First-principles data

Within DFT (r2SCAN), Fe6AlSn (P4/mmm) is found to have an Al magnetic moment of -0.13 μB and a Sn magnetic moment of -0.08 μB. Hf3Co6Al2 (Im-3m) was studied in DFT (r2SCAN), where its Hf magnetic moment equals -0.20 μB, its Co magnetic moment equals 1.09 μB and its Al magnetic moment equals -0.06 μB. Within DFT (r2SCAN), RuNpBa<sub>2</sub>O<sub>6</sub> (Fm-3m, No. 225) is found to have a Np magnetic moment of 1.37 μB, a Ru magnetic moment of -0.31 μB and an O magnetic moment of -0.05 μB. NpBr<sub>4</sub>F (I4/m, No. 87) was studied in r²SCAN+rVV10, where its Np magnetic moment equals 2.19 μB and its Br magnetic moment equals -0.12 μB.